Relaxed structures from a DFT study of As on C's site next to interstitial C in C (Fd-3m)

They can include metastable forms, forms that only their symmetry keeps from distorting, and reference structures, such as a clean host or a free molecule. Many lattices were held, and may come from another functional. Learned potentials proposed many of the starting structures, and made any amorphous part.

A supercell with the defect (1 As and 216 C atoms, net moment 1 μB), relaxed in HSE06:
217
Lattice="0 0 10.6793 0 -10.6793 0 10.6793 0 0" pbc="T T T"
C 4.144 -6.831 0.297
C 4.024 -10.253 0.446
C 7.562 -10.242 0.445
C 5.818 -8.486 0.441
C 9.318 -8.495 0.447
C 7.572 -6.676 0.442
C 5.792 -4.898 0.441
C 9.357 -4.889 0.425
C 2.143 -4.396 0.362
C 7.564 -3.113 0.441
C 4.047 -3.039 0.441
C 2.226 -1.312 0.446
C 5.805 -1.323 0.443
C 9.317 -1.311 0.447
C 0.435 -10.249 0.451
C 2.244 -8.536 0.464
C 0.415 -6.893 0.511
C 0.384 -3.01 0.455
As 2.918 -5.83 1.138
C 3.128 -9.385 1.348
C 6.688 -9.356 1.335
C 4.933 -7.606 1.321
C 8.454 -7.573 1.334
C 6.68 -5.786 1.332
C 10.265 -5.808 1.31
C 4.915 -3.976 1.335
C 8.46 -4.007 1.331
C 3.127 -2.184 1.346
C 6.684 -2.22 1.336
C 10.197 -2.174 1.342
C 1.33 -0.443 1.344
C 4.91 -0.447 1.339
C 8.438 -0.443 1.339
C 10.206 -9.386 1.351
C 1.268 -7.729 1.431
C 1.291 -3.817 1.378
C 2.226 -10.253 2.244
C 9.324 -10.251 2.234
C 5.791 -10.236 2.227
C 4.006 -8.472 2.226
C 7.565 -8.457 2.227
C 5.789 -6.676 2.219
C 9.35 -6.682 2.222
C 0.453 -4.885 2.211
C 7.569 -4.896 2.222
C 5.8 -3.102 2.222
C 9.337 -3.107 2.223
C 0.432 -1.316 2.24
C 4.015 -1.321 2.235
C 7.562 -1.335 2.226
C 0.405 -8.552 2.282
C 4.065 -4.819 2.285
C 2.222 -3.039 2.267
C 2.077 -6.832 2.364
C 4.899 -9.348 3.118
C 8.447 -9.348 3.121
C 6.675 -7.565 3.115
C 10.219 -7.584 3.132
C 4.904 -5.777 3.124
C 8.458 -5.788 3.112
C 3.115 -3.976 3.135
C 6.679 -4.005 3.114
C 10.232 -4.003 3.109
C 1.332 -2.19 3.144
C 4.898 -2.221 3.118
C 8.449 -2.225 3.117
C 3.119 -0.447 3.129
C 6.674 -0.447 3.117
C 10.223 -0.445 3.129
C 1.325 -9.388 3.153
C 3.101 -7.607 3.153
C 1.294 -5.802 3.156
C 0.438 -10.25 4.028
C 4.007 -10.236 4.011
C 7.561 -10.236 4.007
C 2.221 -8.487 4.038
C 5.785 -8.454 4.005
C 9.333 -8.459 4.016
C 0.413 -6.678 4.035
C 3.999 -6.676 4.008
C 7.566 -6.675 4.006
C 2.221 -4.898 4.011
C 5.795 -4.898 4.014
C 9.342 -4.895 4.004
C 0.443 -3.111 4.007
C 4.003 -3.102 4.02
C 7.563 -3.115 4.004
C 2.223 -1.323 4.025
C 5.786 -1.335 4.006
C 9.338 -1.338 4.007
C 3.115 -9.356 4.908
C 6.674 -9.345 4.894
C 10.228 -9.345 4.904
C 1.328 -7.57 4.91
C 4.895 -7.565 4.895
C 8.451 -7.565 4.901
C 3.112 -5.786 4.9
C 6.68 -5.784 4.899
C 10.219 -5.786 4.91
C 1.331 -4.005 4.897
C 4.894 -4.005 4.899
C 8.451 -4.004 4.892
C 3.116 -2.22 4.904
C 6.673 -2.226 4.893
C 10.229 -2.225 4.893
C 1.331 -0.445 4.904
C 4.897 -0.447 4.894
C 8.45 -0.445 4.895
C 2.225 -10.242 5.782
C 5.787 -10.236 5.78
C 9.34 -10.232 5.785
C 0.442 -8.456 5.793
C 4.008 -8.457 5.785
C 7.564 -8.454 5.784
C 2.222 -6.676 5.792
C 5.786 -6.675 5.786
C 9.339 -6.672 5.795
C 0.439 -4.893 5.789
C 4.002 -4.896 5.789
C 7.566 -4.894 5.786
C 2.222 -3.113 5.784
C 5.785 -3.115 5.782
C 9.338 -3.113 5.779
C 0.441 -1.327 5.774
C 4.006 -1.335 5.782
C 7.562 -1.335 5.782
C 1.33 -2.198 6.649
C 1.335 -9.361 6.661
C 4.901 -9.347 6.667
C 8.454 -9.342 6.674
C 3.114 -7.573 6.674
C 6.681 -7.565 6.671
C 10.236 -7.561 6.687
C 1.332 -5.783 6.683
C 4.892 -5.788 6.678
C 8.456 -5.78 6.676
C 3.111 -4.007 6.68
C 6.672 -4.004 6.671
C 10.23 -3.992 6.666
C 4.897 -2.225 6.668
C 8.449 -2.222 6.669
C 3.119 -0.443 6.658
C 6.676 -0.445 6.67
C 10.228 -0.442 6.667
C 4.014 -10.25 7.544
C 2.227 -8.495 7.538
C 0.437 -3.06 7.52
C 2.227 -1.311 7.537
C 0.441 -10.238 7.554
C 7.565 -10.232 7.56
C 5.796 -8.459 7.552
C 9.347 -8.454 7.567
C 0.46 -6.674 7.582
C 4.002 -6.682 7.57
C 7.576 -6.672 7.559
C 2.205 -4.889 7.577
C 5.784 -4.894 7.561
C 9.344 -4.887 7.564
C 4.004 -3.107 7.557
C 7.559 -3.113 7.558
C 5.788 -1.338 7.558
C 9.335 -1.323 7.554
C 3.132 -9.386 8.426
C 10.229 -9.361 8.448
C 6.684 -9.345 8.448
C 1.345 -7.638 8.426
C 4.912 -7.584 8.439
C 6.69 -5.786 8.438
C 1.318 -3.904 8.388
C 3.122 -2.173 8.416
C 6.673 -2.224 8.448
C 10.22 -2.195 8.439
C 1.332 -0.438 8.44
C 4.909 -0.445 8.442
C 8.447 -0.442 8.448
C 8.467 -7.561 8.455
C 3.09 -5.808 8.485
C 10.248 -5.759 8.468
C 4.89 -4.003 8.451
C 8.447 -3.992 8.45
C 2.231 -10.249 9.334
C 5.808 -10.25 9.337
C 9.334 -10.238 9.34
C 4.062 -8.552 9.304
C 0.438 -8.498 9.338
C 7.573 -8.456 9.341
C 2.291 -6.892 9.314
C 5.815 -6.678 9.312
C 7.57 -4.893 9.338
C 0.361 -4.69 9.26
C 5.787 -3.111 9.343
C 9.3 -3.06 9.336
C 2.235 -3.01 9.283
C 0.432 -1.308 9.331
C 4.02 -1.316 9.331
C 7.554 -1.327 9.34
C 9.362 -6.674 9.359
C 3.991 -4.884 9.352
C 1.336 -9.378 10.235
C 4.933 -9.388 10.224
C 8.442 -9.361 10.234
C 3.211 -7.729 10.167
C 6.69 -7.57 10.227
C 10.206 -7.638 10.244
C 4.936 -5.802 10.193
C 8.463 -5.783 10.231
C 1.292 -5.11 10.191
C 6.677 -4.005 10.23
C 10.168 -3.905 10.217
C 3.159 -3.816 10.189
C 1.322 -2.168 10.221
C 4.925 -2.19 10.231
C 8.429 -2.198 10.229
C 3.125 -0.443 10.229
C 6.684 -0.445 10.23
C 10.22 -0.438 10.231
C 1.551 -6.39 10.45
